BaSrHfSnO6 (Pmmm)
functional: DFT (r2SCAN)
remark: without LO-TO splitting
ω_max(Γ): 795 1/cm

In2CO (Fd-3m)
functional: DFT-LDA
remark: doubtful
D(E) averaged from about 0.4 eV below to about 0.4 eV above E_F: 0.239 states/eV per atom